## Mn3ZnCo2Ga2N2 (space group Fmmm)
GGA-PBE results
remark: doubtful: the cell and its end members may not have kept one structure
energy of mixing from Mn2CoGaN and Zn2CoGaN in the P4/mmm structure: 35.93 meV/atom

## MnZnCoGaN (space group Pmmm)
PET-OMat-S (machine-learned potential) results
energy of mixing from Mn2CoGaN and Zn2CoGaN in the P4/mmm structure: 64.05 meV/atom